At the PET-OMAD-S (machine-learned potential) level, Au₈Ga₂Sb (110) [C2/m, No. 12] (3.7 Å film) shows a specific surface energy of 0.87 J m⁻². According to r2SCAN, wolframite indium orthoniobate (001) (10.3 Å film) (remark: doubtful: it includes the strain energy of another functional's geometry) has a specific surface energy of 1.37 J m⁻². At the HSE06 level, Ba₃MnN₃ (0001) [P6₃/m, No. 176] (5.4 Å film) (remark: doubtful: it includes the strain energy of another functional's geometry) shows a specific surface energy of 0.44 J m⁻². At the PET-OMAD-S (machine-learned potential) level, NbV₂ (10-10) [P6₃/mmc, No. 194] (4.4 Å film) shows a specific surface energy of 2.48 J m⁻². At the rVV10 level, Sc₂NbZn (110) [P4/mmm, No. 123] (6.5 Å film) (remark: doubtful: it includes the strain energy of another functional's geometry) shows a specific surface energy of 1.45 J m⁻². At the PBEsol level, VAu (010) [P2₁/m, No. 11] (5.5 Å film) shows a specific surface energy of 1.52 J m⁻². According to MS2, InGaTe₃ (010) [P2₁/c, No. 14] (8.1 Å film) (remark: doubtful: it includes the strain energy of another functional's geometry) has a specific surface energy of 0.15 J m⁻². According to vdW-DF-cx, CuGa₂Te₄ (101) [I-42m, No. 121] (10.3 Å film) (remark: doubtful: it includes the strain energy of another functional's geometry) has a specific surface energy of 0.56 J m⁻².